Calculated properties

r2SCAN gives brittle cleavage along a (001) sheet of Co solutes occupying Mo lattice sites in molybdenum disilicide (I4/mmm) (C11b, Co areal density 2.44 atoms/nm², i.e. 1 per 4 primitive cells of the cleavage plane, no net charge, cleavage between layers separated by 1.33 Å, symmetric Si termination) a rigid decohesion energy at an opening of 0.25 Å of 0.384 J/m², a rigid decohesion energy at an opening of 0.45 Å of 0.990 J/m², a rigid decohesion energy at an opening of 0.55 Å of 1.322 J/m², a rigid decohesion energy at an opening of 0.65 Å of 1.653 J/m², a rigid decohesion energy at an opening of 0.9 Å of 2.421 J/m² and a rigid decohesion energy at an opening of 1.4 Å of 3.516 J/m². PBEsol gives cleavage through a sheet of interstitial F in the (0001) plane of Co (P63/mmc) (4.78 F per nm² or 1 per 4 primitive cells of the plane, neutral cell, cut between atomic planes 1.98 Å apart) a rigid decohesion energy at an opening of 2.2 Å of 1.768 J/m² and a rigid separation energy in the large-separation limit of 1.895 J/m². r2SCAN gives brittle cleavage along a (111) sheet of P solutes occupying Rh lattice sites in rhodium (Fm-3m) (P areal density 4.0 nm⁻², i.e. 1 per 4 in-plane primitive cells, uncharged cell, interlayer spacing 2.19 Å at the cut) a rigid decohesion energy at an opening of 0.25 Å of 0.385 J/m², a rigid decohesion energy at an opening of 0.45 Å of 0.951 J/m², a rigid decohesion energy at an opening of 0.65 Å of 1.529 J/m², a rigid decohesion energy at an opening of 0.9 Å of 2.157 J/m², a rigid decohesion energy at an opening of 1.4 Å of 3.022 J/m² and a rigid decohesion energy at an opening of 2.2 Å of 3.635 J/m². r2SCAN gives cleavage through a sheet of Fe on Ru sites in the (0001) plane of Ru (P63/mmc) (3.95 Fe per nm² or 1 per 4 primitive cells of the plane, neutral cell, cut between atomic planes 2.13 Å apart) a rigid decohesion energy at an opening of 0.25 Å of 0.442 J/m², a rigid decohesion energy at an opening of 0.45 Å of 1.122 J/m², a rigid decohesion energy at an opening of 0.54 Å of 1.454 J/m², a rigid decohesion energy at an opening of 0.65 Å of 1.859 J/m², a rigid decohesion energy at an opening of 0.9 Å of 2.724 J/m² and a rigid decohesion energy at an opening of 1.4 Å of 4.032 J/m². r2SCAN predicts that (110) cleavage of ceria (Fm-3m) (CaF2 prototype, layer spacing at the cut 1.92 Å, each side ending in a mixed Ce/O plane) has a rigid decohesion energy at an opening of 1.05 Å of 1.722 J/m², a rigid decohesion energy at an opening of 1.4 Å of 2.160 J/m², a rigid decohesion energy at an opening of 1.9 Å of 2.550 J/m², a rigid decohesion energy at an opening of 2.6 Å of 2.810 J/m², a rigid decohesion energy at an opening of 3.6 Å of 2.933 J/m² and a rigid separation energy in the large-separation limit of 2.975 J/m². r2SCAN predicts that cleavage fracture along a (100) sheet of H_i defects in iridium (Fm-3m) (13.54 H atoms/nm² (1 per primitive in-plane cell), charge-neutral supercell, cleaved between atomic layers 1.92 Å apart) has a rigid separation energy in the large-separation limit of 2.420 J/m². r2SCAN predicts that (100) cleavage of hafnium carbide (Fm-3m) (separated between two adjacent mixed Hf–C layers, originally 2.32 Å apart) has a rigid decohesion energy at an opening of 1.4 Å of 3.090 J/m², a rigid decohesion energy at an opening of 1.9 Å of 3.530 J/m², a rigid decohesion energy at an opening of 2.6 Å of 3.787 J/m², a rigid decohesion energy at an opening of 3.6 Å of 3.898 J/m² and a rigid separation energy in the large-separation limit of 3.931 J/m². r2SCAN gives brittle cleavage along a (100) sheet of W solutes occupying Ti lattice sites in titanium nitride (Fm-3m) (W at 2.79 atoms per nm² = 1 per 4 primitive cells of the plane, no net charge, fracture between atomic planes spaced 2.12 Å, Ti+N-terminated on both sides) a rigid decohesion energy at an opening of 2.2 Å of 3.366 J/m² and a rigid separation energy in the large-separation limit of 3.702 J/m².